Computed values

Formula & Case & Method & Remark & Result \\
\hline
amorphous SiO2 with 4.1 OH per nm² & C atom (in C16H41HfN4; bonded to 3 H and C; C-C 1.52 Å) of reacted Hf(NEt2)4 (turned into C16H41HfN4 (with H from the slab, on O)), coverage 0.34 per nm² & r2SCAN on r2SCAN+rVV10 geometries & one small patch, and a learned potential made the glass; the surface is metastable, as it has a lower form; other products may be lower & Bader charge of C (ground state) -0.03 e; Bader charge of C (with the core hole, counting its charge) -1.11 e; adsorbate's gain of Bader electrons with the core hole (which overstates the charge transfer) 0.05 \\
bare Ru(0001) & C atom (in C8H10O2Ru; bonded to 3 C and Ru; one of 2 alike) of the adsorbed product of the step Ru(dmbd)(CO)3 → Ru(dmbd)(CO)2* + CO* (dmbd = 2,3-dimethylbutadiene), coverage 0.99 per nm² & r2SCAN on r2SCAN+rVV10 geometries & the product may have lower forms; a charge-transfer final state, so the main line may lie higher & Bader charge of C (with the core hole, counting its charge) -1.21 e; adsorbate's gain of Bader electrons with the core hole (which overstates the charge transfer) 0.85 \\